Calculated properties

Mg3Hf4Zr2 (P-1) by DFT (LDA) → D(E) averaged from about 0.4 eV below to about 0.4 eV above EF 0.766 states/eV per atom
CuPb2As3 (Cc, #9) by DFT (LDA) → D(E) averaged from about 0.4 eV below to about 0.4 eV above EF 0.260 states/eV per atom
Ti2Ta2Mo (P-1, #2) by HSE12s → D(E) averaged from about 0.4 eV below to about 0.4 eV above EF 0.920 states/eV per atom
NbZr5C6 (P-3m1, #164) by DFT-PBEsol → D(E) averaged from about 0.4 eV below to about 0.4 eV above EF 0.227 states/eV per atom, Voigt–Reuss–Hill shear modulus 180.1 GPa, E_Hill 435.5 GPa, single-crystal elastic constant C11 482.9 GPa, single-crystal elastic constant C12 125.1 GPa, single-crystal elastic constant C13 140.9 GPa
Pt4Al7Sn (P-43m) by DFT-PBEsol (remark: doubtful) → D(E) averaged from about 0.4 eV below to about 0.4 eV above EF 0.371 states/eV per atom
Pd (Fm-3m) by r2SCAN+rVV10 → D(E) averaged from about 0.4 eV below to about 0.4 eV above EF 1.724 states/eV per atom, directionally averaged bare plasma frequency 7.415 eV, orientation-averaged ρλ product 4.391 10⁻¹⁶ Ω m²; vs measured: plasma energy = 6.5 eV (crystalline, Drude fit)
Ba3Fe2PbO9 (P-3m1, #164) by DFT (LDA) (remark: not the ground state) → D(E) averaged from about 0.4 eV below to about 0.4 eV above EF 0.327 states/eV per atom, electron spin polarization in an energy window around EF -33.86 %, maximum spin magnetic moment on a single atom 2.884 μB
V2Al5Zn (Cmmm, #65) by DFT-PBEsol → D(E) averaged from about 0.4 eV below to about 0.4 eV above EF 0.469 states/eV per atom, Voigt–Reuss–Hill shear modulus 99.01 GPa, E_Hill 236.1 GPa, highest Gamma-point phonon wavenumber of the calculated cell 425.0 cm-1, Poisson's ratio (Voigt–Reuss–Hill average) 0.192, aggregate compressional wave velocity VP 7.704 km/s
Nb4C3N (Fmm2, #42) by r2SCAN+SOC → D(E) averaged from about 0.4 eV below to about 0.4 eV above EF 0.631 states/eV per atom, ΔH_mix relative to NbN (P-6m2) and NbC (P-6m2) -15.76 meV/atom
PdPtS4 (P2/m) by r2SCAN+D3(BJ) → D(E) averaged from about 0.4 eV below to about 0.4 eV above EF 0.161 states/eV per atom, highest Gamma-point phonon wavenumber of the calculated cell 353.5 cm-1, ΔH_mix relative to PdS2 (P-3m1) and PtS2 (P-3m1) 1.842 meV/atom
Ti4S2Se5Te (P3m1) by rVV10 → D(E) averaged from about 0.4 eV below to about 0.4 eV above EF 0.455 states/eV per atom
La2Ag3AuSi4 (C222, #21) by DFT-PBEsol → D(E) averaged from about 0.4 eV below to about 0.4 eV above EF 0.257 states/eV per atom, Voigt–Reuss–Hill shear modulus 62.13 GPa, E_Hill 157.1 GPa, highest Gamma-point phonon wavenumber of the calculated cell 427.6 cm-1, ΔH_mix relative to LaAg2Si2 (I4/mmm) and LaAu2Si2 (I4/mmm) -6.090 meV/atom, Poisson's ratio (Voigt–Reuss–Hill average) 0.264